First-principles data

crystal & space group & theory & remark & result \\
\hline
Na$_2$O$_{14}$OsTi$_4$V & #160 & r2SCAN+U & - & largest atomic moment 0.77 μB; magnetisation 0.00 T; size of the spin polarisation at Fermi level 0.00 %; lead of parallel spins over the best other order -120 meV per magnetic atom \\
Cu$_2$FeAlO$_5$ & P$\bar{1}$ & r2SCAN+U & - & largest atomic moment 3.99 μB; magnetisation 0.00 T; lead of parallel spins over the best other order -67 meV per magnetic atom \\
(H$_3$O)FeO(AsF$_6$)$_2$ & Pnma & r2SCAN+U+rVV10 & - & largest atomic moment 3.69 μB; magnetisation 0.00 T; lead of parallel spins over the best other order -204 meV per magnetic atom \\
Fe$_3$Ga$_2$ & R$\bar{3}$m & DFT (r2SCAN) & - & largest atomic moment 2.42 μB; magnetisation 1.11 T; size of the spin polarisation at Fermi level 35 %; lead of parallel spins over the best other order 13 meV per magnetic atom \\
Sc$_2$GaTiO$_6$ & P6$_3$/mmc & r2SCAN+U & - & largest atomic moment 0.61 μB; magnetisation 0.00 T; lead of parallel spins over the best other order -18 meV per magnetic atom \\
CuCoInO$_4$ & P1 & r2SCAN+U & the magnetic order is undecided & largest atomic moment 2.80 μB; magnetisation 0.08 T; size of the spin polarisation at Fermi level 25 %; lead of parallel spins over the best other order -37.5 meV per magnetic atom \\
TiWF6 & P-1 & DFT (r2SCAN) & the magnetic order is undecided & largest atomic moment 1.41 μB; magnetisation 0.42 T; lead of parallel spins over the best other order 0.0 meV per magnetic atom \\
CuCdO2 & I4/mcm & r2SCAN+U & - & largest atomic moment 0.58 μB; magnetisation 0.00 T; lead of parallel spins over the best other order -167 meV per magnetic atom \\
Hf$_2$Mn$_3$Co & P6$_3$/mmc & DFT (r2SCAN) & the magnetic order is undecided & largest atomic moment 3.04 μB; magnetisation 1.04 T; size of the spin polarisation at Fermi level 19 %; lead of parallel spins over the best other order 1 meV per magnetic atom \\
V$_3$O$_4$ & I4$_1$md & hybrid DFT (HSE06) & - & largest atomic moment 1.75 μB; magnetisation 0.00 T; lead of parallel spins over the best other order -116 meV per magnetic atom \\
CuMgSnVO$_6$ & P$\bar{1}$ & r2SCAN+U & - & largest atomic moment 0.57 μB; magnetisation 0.00 T \\
Pb$_2$Ni$_3$O$_9$ & I23 & DFT (r2SCAN) & the magnetic order is undecided & largest atomic moment 0.08 μB; magnetisation 0.07 T; size of the spin polarisation at Fermi level 56 % \\
Ir$_2$FeGa & P4$_2$/mmc & DFT (r2SCAN) & - & largest atomic moment 3.41 μB; magnetisation 0.48 T; size of the spin polarisation at Fermi level 6 %; lead of parallel spins over the best other order -40 meV per magnetic atom \\
ScWO$_3$ & R$\bar{3}$ & r2SCAN+U & - & largest atomic moment 1.45 μB; magnetisation 0.00 T; lead of parallel spins over the best other order -278 meV per magnetic atom \\
Mn$_6$CoIr$_2$ & C2/m & DFT (r2SCAN) & - & largest atomic moment 3.60 μB; magnetisation 0.00 T; size of the spin polarisation at Fermi level 0.00 %; lead of parallel spins over the best other order -228 meV per magnetic atom \\
Li$_2$Fe$_3$N$_3$ & Cm & DFT (r2SCAN) & - & largest atomic moment 3.18 μB; magnetisation 0.00 T; size of the spin polarisation at Fermi level 0.00 % \\
NiOs$_2$O$_6$ & P4$_2$/mnm & r2SCAN+U & the magnetic order is undecided & largest atomic moment 1.67 μB; magnetisation 0.00 T; lead of parallel spins over the best other order -43 meV per magnetic atom \\
Sr2ON2 & I41/amd & hybrid DFT (HSE06) & - & largest atomic moment 0.28 μB; magnetisation 0.00 T \\
CuPtCr3Te4 & P3m1 & DFT (r2SCAN) & the magnetic order is undecided & largest atomic moment 3.27 μB; magnetisation 0.21 T; size of the spin polarisation at Fermi level 45 %; lead of parallel spins over the best other order -379.7 meV per magnetic atom \\
CaCu$_3$O$_4$ & Pm$\bar{3}$n & DFT (r2SCAN) & - & largest atomic moment 0.52 μB; magnetisation 0.00 T; lead of parallel spins over the best other order -52 meV per magnetic atom \\
Al$_4$TaV$_3$B$_2$O$_{16}$ & P2/m & hybrid DFT (HSE06) & the magnetic order is undecided & largest atomic moment 1.56 μB; magnetisation 0.00 T; lead of parallel spins over the best other order -1 meV per magnetic atom \\
LuFe$_4$P$_2$ & P4$_2$/mnm & DFT (r2SCAN) & - & largest atomic moment 2.65 μB; magnetisation 1.26 T; size of the spin polarisation at Fermi level 59 %; lead of parallel spins over the best other order 42 meV per magnetic atom \\
HfTiSe3 & P21/m & r2SCAN+rVV10 & - & largest atomic moment 1.03 μB; magnetisation 0.00 T; size of the spin polarisation at Fermi level 0.00 %; lead of parallel spins over the best other order -28.7 meV per magnetic atom \\
Ru$_2$IrO$_5$ & Pm & DFT (r2SCAN) & the magnetic order is undecided & largest atomic moment 0.71 μB; magnetisation 0.01 T; size of the spin polarisation at Fermi level 3 % \\